DFT results

1. Nb5Ru6Pt [Immm], (001) surface, 19.0 Å film: HISS (remark: doubtful: it includes the strain energy of another functional's geometry) surface energy σ 3.02 J/m2
2. Al1 Au1 [Pnma, orthorhombic], (100) surface, 9.3 Å film: DFT-LDA E_vac − E_F 4.42 eV
3. Li1 Lu1 Te2 [P-3m1, trigonal], (11-20) surface, 6.3 Å film: HSEsol E_vac − E_VBM 5.59 eV
4. Hf1 Nb1 Ni1 Si2 [C2/m, monoclinic], neutral hafnium self-interstitial, 30-atom cell, from the pure elements: r²SCAN formation energy 5.08 eV
5. Pt1 Se1 Te1 [P3m1, trigonal], iron atom occupying a platinum lattice site (site 2 of 4), 25% Fe: r2SCAN+rVV10 mean density of states in a window of roughly ±0.4 eV centred on E_F 0.439 states/eV per atom, spin polarization P close to the Fermi level -10.13 %, net spin magnetization integrated over the cell 4.02 μB, maximum local spin moment 3.507 μB
6. Ba1 Ge1 P2 [I-42d, tetragonal]: GGA-PBEsol atomic volume 25.0 Å³/atom
7. LaZrGe [I4/mmm]: TASK mean density of states in a window of roughly ±0.4 eV centred on E_F 1.061 states/eV per atom
8. Ga1 Nb5 Sn2 [C2/c, monoclinic], (001) surface, 11.5 Å film: r²SCAN mean distance to the closest neighbouring atom 2.724 Å, film thickness (nucleus to nucleus) 10.09 Å, minimum distance between any two atoms 2.610 Å
9. MgRuO3 [P6322]: N12 mean density of states in a window of roughly ±0.4 eV centred on E_F 0.594 states/eV per atom, G_VRH 67.76 GPa, E_Hill 174.2 GPa, elastic stiffness constant C11 192.4 GPa, elastic stiffness constant C12 89.99 GPa, elastic stiffness constant C13 58.38 GPa
10. Ba2 La1 O6 Ru1 [P-1, triclinic], strontium atom occupying a barium lattice site, 1 in 6: r2SCAN+D3(BJ)-ATM (remark: not the ground state) calculated maximum gap around the Fermi energy 1.010 eV, calculated E_gap (HOMO-LUMO) 1.010 eV
11. Bi2 Ca1 Rh1 [P4/nmm, tetragonal], (100) surface, 9.0 Å film: GGA-PBEsol surface energy σ 0.64 J/m2
12. Ba1 Cu2 P4 [Fddd, orthorhombic], (010) surface, 12.6 Å film: HSE12s mean density of states in a window of roughly ±0.2 eV centred on E_F 0.054 states/eV per atom